La1 P1 Rh1 [I4$_1$md, #109], element: Rh; r²SCAN, with a core hole; site-averaged rhodium 3d5/2 XPS binding energy calculated with a core hole: 306.67 eV; ΔE$_B$ of Rh 3d5/2 (max − min over sites): 0.00 eV
Rh2 Si2 Y1 [I4/mmm, #139], element: Rh; r²SCAN, with a core hole; site-averaged rhodium 3d5/2 XPS binding energy calculated with a core hole: 307.63 eV; ΔE$_B$ of Rh 3d5/2 (max − min over sites): 0.00 eV
KRh2P2 [I4/mmm]; r²SCAN, with a core hole; site-averaged rhodium 3d5/2 XPS binding energy calculated with a core hole: 308.16 eV; ΔE$_B$ of Rh 3d5/2 (max − min over sites): 0.00 eV